Calculated properties

surface-hydroxylated m-HfO2(-111) (2.3 OH_t and 2.3 OH_br per nm²), Hf atom (in C4H13HfN2O; bonded to O and 2 N, and to 2 O of the surface) of the adsorbed product of the step O-Hf(NMe2)3* + H2O → O-Hf(NMe2)2(OH)* + HNMe2 (earlier: Hf(NMe2)4 binds at O-H and loses NMe2 as HNMe2), adsorbate coverage of 0.76 per nm² by r2SCAN+rVV10 (remark: the product may have lower forms) => Hf–O bond length 1.94 Å, minimum bond distance r_min(Hf–N) 2.16 Å, maximum Hf–N bond length 2.18 Å, shortest Hf(adsorbate)–O(surface) bond length 1.93 Å, Hf-O bond length to surface (max) 2.15 Å, z coordinate relative to the highest non-hydrogen atom of the slab without adsorbate 0.8 Å
α-cristobalite SiO2(101) with 4.9 Q³ silanols/nm², Hf atom (in C9H23HfN2O; bonded to O and 2 N, and to 2 O of the surface) of the adsorbed product of the step O-Hf(NEtMe)3* + iPrOH → O-Hf(NEtMe)2(OiPr)* + HNEtMe (earlier: Hf(NEtMe)4 binds at O-H and loses NEtMe as HNEtMe), adsorbate coverage of 0.61 per nm² by r2SCAN+rVV10 (remark: the product may have lower forms) => Hf–O bond length 1.98 Å, minimum bond distance r_min(Hf–N) 2.02 Å, maximum Hf–N bond length 2.04 Å, shortest Hf(adsorbate)–O(surface) bond length 1.98 Å, Hf-O bond length to surface (max) 2.54 Å, z coordinate relative to the highest non-hydrogen atom of the slab without adsorbate 1.4 Å